Simulation summary

| formula | symmetry | system | theory | remark | result |
|---|---|---|---|---|---|
| all-amorphous Al₂O₃-on-InGaZnO₄ stack | - | O atom (bonded to 3 Al at 1.78 to 1.83 Å; 5.3 Å into the amorphous Al2O3 from the interface) in a stack | PBEsol ΔSCF on HSE06 geometries | atoms' shifts narrowly missed their lab check; one small model of the interface | O 1s BE shift (reference: mean peak position inside the amorphous Al₂O₃ film) 0.06 eV; O 1s XPS shift (initial-state part, referenced to the average peak position inside the amorphous Al₂O₃ film) -0.02 eV; total minus initial-state O 1s core-level shift (both relative to the mean line inside the amorphous Al₂O₃) 0.08 eV |
| low-cristobalite SiO₂ (101) facet carrying trimethylsilyloxy groups at 2.4/nm² and OH at 2.4/nm² | - | O atom (in a molecule with no bond to the surface; bonded to C and Si; one of 4 alike) of intact adsorbed Si(OEt)4, coverage = 0.61/nm2 | HSE06 ΔSCF on r2SCAN+rVV10 geometries | not checked against measurements; one of several forms of this termination | O 1s CLS (ref. O bonded to C and Si in Si(OEt)4 gas) -0.33 eV |
| tetragonal HfSiO₄ (hafnium(IV) silicate) | I4₁/amd, tetragonal | substitutional Sc impurity at the Hf site, charge -1, atom: O with 1 Si at 1.61 Å, 1 Sc at 2.13 Å and 1 Hf at 2.21 Å, 2.1 Å from the defect | r2SCAN ΔSCF | such values missed their lab check | O 1s core-level shift (CLS) referenced to the ideal bulk crystal -0.68 eV; initial-state term of ΔE_B(O 1s) (defective minus perfect crystal) -0.68 eV; ΔE_B(O 1s) due to final-state effects (vs. the pristine host) 0.00 eV |
| TiN(001)/a-ZrO₂/TiN(001) (+5.2 O/nm²) | - | added O atom (bonded to 5 Ti at 2.00 to 2.31 Å; in the electrode's outer plane) at O on N's site (in the electrode's outer plane) in a stack | LAK ΔSCF on r2SCAN geometries | atoms' shifts narrowly missed their lab check; one small model of the interface; the shift's zero is unsure by a few tenths of an eV | E_B(O 1s) − ⟨E_B⟩(O 1s in defect-free amorphous ZrO₂, 3–5.5 Å from the metal) 0.48 eV |
| amorphous In₂O₃ (a-In₂O₃) | - | O atom (of those within 4 Å) whose 1s level changes most at an O vacancy holding one H (charge -1; with two electrons trapped on metals) | LAK ΔSCF on r2SCAN geometries | not checked against measurements; a learned potential made the glass; without the cell's charged background, about 0.2 eV higher per unit of positive charge; most sites may ionize in a larger cell; some sites aren't minima in HSE06; some sites include a lasting rearrangement of the glass; most sites are probably less stable than at charge +1 | site-averaged O 1s CLS (9 sites, site BE minus mean O BE in the defect-free film) -0.40 eV; ΔBE(O 1s) relative to the O mean in the defect-free film (min of 9 sites) -1.23 eV; E_b(O 1s, highest of 9 sites) − E_b(O 1s, defect-free film mean) 0.44 eV; mean O 1s core-level binding-energy shift over the 5 sites bonded to 3 In (relative to the O mean in the defect-free film) -0.59 eV; mean O 1s core-level binding-energy shift over the 4 sites bonded to 4 In (relative to the O mean in the defect-free film) -0.16 eV |
| hexagonal La₂O₃ with a bare (0001) surface | - | surface O atom (bonded to O and 3 La; 1.4 Å below the adsorbate-free surface's top heavy atom) beside reacted ClF3 (split into ClF (on La) and 2 × F (on La)), coverage = 0.83/nm2 | r2SCAN ΔSCF on r2SCAN+rVV10 geometries | its lab check passed, but had no case like this; the substrate's O line converged slowly; other products may be lower; a little less sure, as it converged slowly | E_B(O 1s) − E_B(substrate O 1s) 3.01 eV; O 1s XPS shift due to final-state effects, measured from the substrate's own peak 0.41 eV |
| ordered Hf₀.₅Zr₀.₅O₂ | Pc, monoclinic | substitutional Ta impurity at the Hf site paired with a missing O atom, polar orthorhombic phase, Hf and Zr in alternate (001) planes, charge +1, on the O site with 2 Hf at 2.13 to 2.25 Å and 2 Zr at 2.13 to 2.26 Å, atom: O with 1 Ta at 1.93 Å, 1 Hf at 2.20 Å and 1 Zr at 2.24 Å, 1.9 Å from the defect | r2SCAN ΔSCF | such values missed their lab check | O 1s XPS chemical shift vs. the equivalent site in the defect-free crystal 0.44 eV; ΔE_B(O 1s) relative to the perfect-crystal O site average 0.22 eV; O 1s initial-state CLS vs. the equivalent site in defect-free bulk 0.61 eV; final-state contribution to the O 1s core-level shift relative to the same site in the perfect crystal -0.17 eV |
| amorphous HfO2 with 6.7 F per nm² | - | O atom (bonded to C, and to Hf of the surface; accepting an H bond from O) of intact adsorbed acetylacetone (enol), coverage 0.84 per nm² | HSE06 ΔSCF on r2SCAN+rVV10 geometries | not checked against measurements; one small patch, and a learned potential made the glass; the surface is metastable, as it has a lower form | O 1s XPS chemical shift from O bound to C in gas-phase acetylacetone (Hacac) 1.21 eV |